Calculated properties

formula & space group & theory & remark & result \\
\hline
Cmcm HfSi2(010) on R-3c Ga2O3(01-12) & - & r2SCAN+rVV10 with HSE06 band edges & this method failed a lab check: a barrier's change between two metals on one substrate & Ec − EF at the interface 0.944 eV; EF − Ev at the interface 3.69 eV \\
Fm-3m TbAs(100) on I-42m Ag2ZnSnS4(001) & - & r2SCAN+rVV10 & - & minimum distance across the interface d_min 2.51 Å; interface dipole (ID) -0.622 eV \\
NaInSe2(10-14) deposited on ZnTe(110) & - & r2SCAN+rVV10 with HSE06 band edges & - & valence band step from ZnTe to NaInSe2 -1.17 eV; conduction band step from ZnTe to NaInSe2 -1.42 eV \\
BeTe(001) covered by Ho & - & r2SCAN with HSE06 band edges & this method failed a lab check: a barrier's change between two contacts on one III–V crystal; this method failed a lab check: a barrier's change between two nitrides or other such compounds on Si or Ge; 4f levels left out & Ec − EF at the interface 0.896 eV; EF − Ev at the interface 1.51 eV \\
HfO2(010) [Pbca]/ScAlN2(010) [wurtzite (10-10)] interface, fit 2 & - & r2SCAN+rVV10 & - & work of separation 2.01 J/m2; minimum distance across the interface d_min 1.96 Å; interface dipole (ID) 2.54 eV \\
RuP2(010)/SnO2(100) interface & - & r2SCAN+rVV10 & - & work of separation 2.01 J/m2; minimum distance across the interface d_min 1.55 Å; interface dipole (ID) -0.980 eV \\
ordered Ta0.5Nb0.5O2 & C2/m & r2SCAN & - & net magnetic moment μ 0.0 μB per atom \\
HfS2(0001)/Na4OI2(001) interface & - & r2SCAN+rVV10 & - & work of separation 0.202 J/m2; minimum distance across the interface d_min 3.66 Å; interface dipole (ID) 0.606 eV \\